Calculated properties

When MgGa2GeN4 [#121] is calculated with WC, the hole mass (harmonic mean over directions) is 0.482 m_e.